First-principles data

MnGe4 in Im-3m; GGA-PBEsol; lattice constant a 5.624 Å; density 6.449 g/cm³; mean distance to the nearest neighbour 2.435 Å
monoclinic Ba2BiSbO6; HSE; lattice constant a 10.44 Å; lattice constant b 6.030 Å; lattice constant c 6.078 Å; density 7.458 g/cm³; mean distance to the nearest neighbour 2.173 Å; β of the conventional cell 125.3 °
Fe4Al3Si in P4/mmm, #123; GGA-PBEsol; lattice constant a 2.805 Å; lattice constant c 11.32 Å; density 6.196 g/cm³; mean distance to the nearest neighbour 2.420 Å
MgLiCuSnS4 in I-4, #82; HSE; lattice constant a 5.565 Å; lattice constant c 11.07 Å; density 3.310 g/cm³; mean distance to the nearest neighbour 2.375 Å; shortest distance from Cu to its first shell of neighbours 2.343 Å; longest distance from Cu to its first shell of neighbours 2.343 Å
CdAsP in I2_12_12_1, #24; r²SCAN; lattice constant a 4.599 Å; lattice constant b 7.624 Å; lattice constant c 8.172 Å; density 5.060 g/cm³; mean distance to the nearest neighbour 2.426 Å
SnS in Cmc2_1, #36, under an applied pressure of 4 GPa; r²SCAN+rVV10; lattice constant a 3.961 Å; lattice constant b 11.06 Å; lattice constant c 4.076 Å; density 5.610 g/cm³; mean distance to the nearest neighbour 2.582 Å; shortest distance from Sn to its first shell of neighbours 2.582 Å; vs expt.: SnS (herzenbergite, GeS type, Pnma) at ambient pressure: density = 5.197 g/cm³ (298 K, X-ray diffraction)
Na2LiRhH6 in P-3m1, -1.6% biaxial strain in the (0001) plane; HSE; lattice constant a 5.122 Å; lattice constant c 4.961 Å; density 2.385 g/cm³; mean distance to the nearest neighbour 1.834 Å; shortest distance from Na to its first shell of neighbours 2.376 Å; longest distance from Na to its first shell of neighbours 2.578 Å
MoAl2 in P4/mmm, #123; r²SCAN; lattice constant a 4.551 Å; lattice constant c 2.746 Å; density 4.376 g/cm³; mean distance to the nearest neighbour 2.658 Å